According to MACE-MPA-0 (machine-learned potential), Ba2Sr2Ti2Se5S3 (P1, No. 1) has an energy of formation of -1.73 eV/atom.

At the DFT-PBEsol level, Ga3In2As4Sb (Imm2, No. 44) shows an energy of formation of -0.20 eV/atom.

At the SG4 level, Au5Cu4 (I4/mmm, No. 139) shows an energy of formation of -0.04 eV/atom.

According to hybrid DFT (HSE06), Hg3Zn2SeTe4 (R3m, No. 160) has an energy of formation of -0.40 eV/atom.

At the DFT-PBEsol level, Ga3Al2Bi3Sb2 (C2, No. 5) shows an energy of formation of 0.01 eV/atom.

According to MACE-MPA-0 (machine-learned potential), Y2SbO2 (I4/mmm, No. 139) has an energy of formation of -2.79 eV/atom.

At the optB86b-vdW level, MgTaRh2 (P4/mmm, No. 123) (remark: doubtful: it includes the strain energy of another functional's geometry) shows an energy of formation of -0.54 eV/atom.

At the DFT (r2SCAN) level, YBiV2O8 (I-4m2, No. 119) shows an energy of formation of -2.70 eV/atom.